{"formula": "Nb4In3", "sg": "I4/mmm, tetragonal", "xc": "DFT (r2SCAN)", "volume [Å³/atom]": 19.9}
{"formula": "SrPbIn2Al2Te8", "sg": "P422, tetragonal", "xc": "PET-MAD-S 1.6 (machine-learned potential)", "shear modulus (Hill average) [GPa]": 13.73, "Young's modulus (Hill average) [GPa]": 34.93, "elastic constant C11 [GPa]": 37.79, "elastic constant C12 [GPa]": 20.85, "elastic constant C13 [GPa]": 13.67, "elastic constant C33 [GPa]": 60.06}
{"formula": "GeF4", "sg": "C2/c, monoclinic", "xc": "r2SCAN+D3(BJ)", "density [g/cm³]": 3.541, "mean distance to the nearest neighbour [Å]": 1.691, "β of the conventional cell [°]": 117.0, "mean distance from the Ge site to its 4 nearest neighbours [Å]": 1.691, "measured": "GeF4 (phase not stated): density = 3.148 g/cm³ (78 K)"}
{"formula": "ReWS2Se2", "sg": "Pm, monoclinic", "xc": "r2SCAN+D3(BJ)", "density [g/cm³]": 8.532, "mean distance to the nearest neighbour [Å]": 2.431, "lattice constant a [Å]": 5.671, "lattice constant b [Å]": 3.168, "lattice constant c [Å]": 12.83, "β of the conventional cell [°]": 90.11}
{"formula": "ScPt2Cd", "sg": "P4/mmm", "case": "on the lattice of ScPt2Zn", "xc": "PBEsol+SOC", "density of states within about 0.2 eV of the Fermi level [states/eV per atom]": 0.249, "mean Fermi velocity [10⁵ m/s]": 7.657}
{"formula": "LaZrNO2", "sg": "I212121", "xc": "DFT (PBEsol)", "hole mass (harmonic mean over directions) [m_e]": 1.180}
{"formula": "ordered ScSn0.75Ge0.25", "sg": "Pmm2, orthorhombic", "case": "-2% strain applied along the [001] axis", "xc": "DFT (PBEsol)", "volume [Å³/atom]": 21.6}
{"formula": "TaWMo2S8", "sg": "Cm", "case": "-2.4% biaxial strain in the (100) plane", "xc": "MS1", "density of states within about 0.4 eV of the Fermi level [states/eV per atom]": 0.272}